Computed values

MoCl5(a) + Si(a) → MoCl4(a) + SiCl(a) on Mo3Si(110) (Si-terminated) by r2SCAN+rVV10//rev-vdW-DF2 (remark: this method puts whole depositions too far uphill) -> surface reaction energy ΔE, each adsorbate in its own cell -0.14 eV
the reaction Al(CH3)3* + RuCl4* → Al(CH3)3Cl* + RuCl3* on Al-terminated RuAl(100) by optB88-vdW//rev-vdW-DF2 (remark: this method puts whole depositions too far uphill; an adsorbate has partly split; a bond is so stretched that an adsorbate may be little more than its pieces) -> surface reaction energy ΔE, each adsorbate in its own cell -0.18 eV
NbF* + H* → Nb* + HF* step on the Si-terminated (10-12) facet of NbSi2 by optB88-vdW//rev-vdW-DF2 (remark: this method puts whole depositions too far uphill; the surface itself rearranges) -> surface reaction energy ΔE, each adsorbate in its own cell 2.38 eV
Ni(CO)2* dissociation into Ni(CO)* and CO* on Ni(111) by r2SCAN+rVV10//rev-vdW-DF2 (remark: this method puts whole depositions too far uphill) -> surface reaction energy ΔE, each adsorbate in its own cell 0.10 eV
surface reaction Mo(CH3C(O)CHC(CH2)O)_ads → Mo_ads + CH3C(O)CHC(CH2)O_ads on Mo(111) by RPBE//rev-vdW-DF2 (remark: this method puts whole depositions too far uphill) -> surface reaction energy ΔE, each adsorbate in its own cell 0.00 eV
*WO2Cl → *WO2 + *Cl on t-WSi2(112) (tetragonal phase, Si-terminated) by rev-vdW-DF2 (remark: this method puts whole depositions too far uphill; the surface itself rearranges) -> surface reaction energy ΔE, each adsorbate in its own cell -0.09 eV
bare Cu(111) slab, reaction Ru(EtCp)2 → C14H17Ru* + H* (by C-H scission; Ru(EtCp)2 = bis(ethylcyclopentadienyl)ruthenium) at a full inhibitor layer of benzenethiol (bound by PhSH → C6H5S* + ½ H2; 5.4 per nm²), less one molecule per cell,, lateral cell area: 1.48 nm² by rev-vdW-DF2//r2SCAN+rVV10 (remark: not checked against measurements; the inhibitors move aside, over an unknown barrier) -> reaction energy with the products still adsorbed, referenced to the separated reactants 2.26 eV
bare W(110) slab, reaction Si(nBu)(OH)3 → C4H11O3Si* + H* (by O-H scission; Si(nBu)(OH)3 = butyltrihydroxysilane), lateral cell area: 1.13 nm² by optB88-vdW//r2SCAN+rVV10 (remark: not checked against measurements) -> reaction energy with the products still adsorbed and the surface annealed, referenced to the separated reactants -3.10 eV
clean Si(001)-2×1 whose outermost atomic layer is Ge, reaction Si (adatom) + Ge (top layer) → Si (top layer) + Ge (adatom) (an adatom's exchange into the top layer), 2.36 nm² slab cell by HSE06-D3(BJ)//r2SCAN+rVV10 (remark: not checked against measurements) -> energy change of the reaction -0.03 eV, best-site reaction energy to the product, among the sites sampled -0.28 eV
CH3CHC(ads) → CH2CHC(ads) + H(ads) on Al-terminated Al3Ta(110) by r2SCAN+rVV10//rev-vdW-DF2 (remark: not checked against measurements) -> surface reaction energy ΔE, each adsorbate in its own cell 0.70 eV
the reaction CHCHCHC(CH)CHC* → CCHCHC(CH)CHC* + H* on Rh(111) by optB88-vdW//rev-vdW-DF2 (remark: not checked against measurements) -> surface reaction energy ΔE, each adsorbate in its own cell -0.07 eV
the reaction Ir(Cp)* → Ir(cyclo[CCHCHCHCH])* + H* on Ir(111) by RPBE//rev-vdW-DF2 (remark: this method puts whole depositions too far uphill) -> surface reaction energy ΔE, each adsorbate in its own cell 1.40 eV